Calculated properties

Bi<sub>2</sub>OSI<sub>2</sub> (space group P-4m2) by MACE-MPA-0+D3(BJ) (machine-learned potential) -> atomic volume 27.1 A^3/atom
MoVAl (space group I4mm) by optB88-vdW -> atomic volume 14.9 A^3/atom
ReTe<sub>2</sub> (space group P-3m1) by DFT-LDA -> atomic volume 23.6 A^3/atom
Nb<sub>5</sub>Al<sub>2</sub>C<sub>3</sub> (space group R-3m), (0001) plane strained biaxially by +0.75% by PET-OMAD-S (machine-learned potential) -> atomic volume 13.8 A^3/atom
TiNbO4 (space group I-4m2), +0.8% uniaxial strain along [110] by MACE-MPA-0 (machine-learned potential) -> atomic volume 12.5 A^3/atom
HfSi<sub>3</sub>C<sub>2</sub>Ge<sub>2</sub> (space group P3m1) by GGA-PBEsol -> atomic volume 16.9 A^3/atom
HfTi3O8 (space group Pmmm), +1.6% uniaxial strain along [010] by r2SCAN meta-GGA -> atomic volume 11.1 A^3/atom
Sc<sub>2</sub>GaAlN<sub>4</sub> (space group Pmm2) by PET-MAD-S 1.6 (machine-learned potential) -> atomic volume 11.8 A^3/atom